First-principles data

Crystal & Symmetry & Case & Functional & Remark & Result \\
\hline
B4 zinc(II) oxide & - & vacancy–Cu defect pair ($\mathrm{V_{O}}$–$\mathrm{Cu_{Zn}}$), charge +2, spin 1/2, about Cs symmetry, nucleus: Zn with 4 O at 1.94 to 2.02 Å, 2.89 Å from the atom with the most spin, mean of 2 alike & r2SCAN on HSE06 geometries & - & quadrupole coupling eQVzz/h of ⁶⁷Zn 9.25 MHz; net spin on the atom (in its Voronoi cell) 0.000 electrons \\
monoclinic InGaZnO$_4$ (IGZO) & #10 & vacancy–Ga defect pair ($\mathrm{V_{In}}$–$\mathrm{Ga_{Zn}}$), Ga and Zn ordered in rows, charge -1, spin 1/2, on the In site with 6 O at a mean 2.19 Å, about Cs symmetry, nucleus: Zn with 5 O at 1.96 to 2.22 Å, 2.02 Å from the atom with the most spin & DD-PBE0 on HSE06 geometries & - & quadrupole coupling eQVzz/h of ⁶⁷Zn -8.30 MHz; net spin on the atom (in its Voronoi cell) 0.006 electrons \\
diamond cubic Si & Fd-3m & Zn on Si's site next to interstitial H, charge 0, spin 1/2, about C1 symmetry, nucleus: Zn with 1 H at 1.75 Å and 3 Si at 2.33 to 2.39 Å, part of the defect, 2.39 Å from the atom with the most spin & HSE06 hybrid DFT & probably depends on the cell's size; the sign means little, as η is near 1 & quadrupole coupling eQVzz/h of ⁶⁷Zn -39.7 MHz; field-gradient asymmetry η 0.96 \\